First-principles data

compound; symmetry; case; method; result
Y4Zn3Al; R-3m; -; DFT-r2SCAN; average volume per atom 23 Å³/atom
In4Al2NP5; Pm; Ge substituting for P (site 4 of 5), 1 in 10; DFT-r2SCAN; substitution energy 1.8 eV